compound & space group & case & method & remark & result \\
\hline
CuH2AsO4 & Pna2_1 & - & GGA-PBE & - & calculated maximum gap around the Fermi energy 0.718 eV; calculated HOMO-LUMO gap 0.243 eV \\
Ge2SSe3 & C2 & selenium-site bromine (site 1 of 2), doped at 1 in 18, biaxially strained by +2% in the (100) plane (tetragonal {001}) & GGA-PBEsol & doubtful: it includes the strain energy of another functional's geometry & substitutional energy 0.43 eV \\
CaF2 & - & (111) film, about 13 Å thick, with Br for the outermost F & GGA-PBE & - & nearest-neighbor distance averaged over all atoms 2.469 Å; vertical distance between the top and bottom atoms 13.13 Å; substituent–host nearest-neighbor distance in the film 2.854 Å \\
defect chalcopyrite ZnGa2Te4 & I-4 & neutral Ga vacancy (site 2 of 2), 35-atom cell, from the pure elements & vdW-DF-cx & doubtful: it includes the strain energy of another functional's geometry & defect formation enthalpy ΔHf 2.26 eV \\
Sn2TiSe6 & R-3 & - & PBE+D3(BJ) & - & density of states N(E) averaged over approximately EF ± 0.2 eV 0.438 states/eV per atom \\
BiSb & P2_1/m & (010) facet, thickness t = 6.7 Å & rVV10 & - & electron affinity (EA) 4.48 eV \\
4H-Ge & P63/mmc & (0001) surface, 13.1 Å film, hydrogen-capped & GGA-PBEsol & - & ionisation energy 4.32 eV \\
Ru2NbTa & P4/mmm & - & GGA-PBE & - & bulk modulus B0 234 GPa \\
3C-SiC & F-43m & (110) surface, 10.8 Å film, hydrogen-capped & r²SCAN & - & electron affinity (EA) 3.12 eV \\
VTiP2Te6 & C2 & - & rVV10 & - & cell parameter a 7.270 Å; b lattice parameter 11.56 Å; c-axis length 7.403 Å; β angle of the conventional unit cell 110.8 deg \\
fluorite-type In2Pt & - & (111) facet, thickness t = 11.2 Å & revPBE & - & electron work function 3.82 eV \\
GaIn2AlO6 & R3 & - & GGA-PBE & - & calculated bandgap 1.71 eV \\